Computed values

crystal; space group; case; method; calculated lowest direct band-gap energy E_dir [eV]
NaLiNb2O6; R3; -2.4% biaxial strain in the (0001) plane; HSE06@PBE; 5.204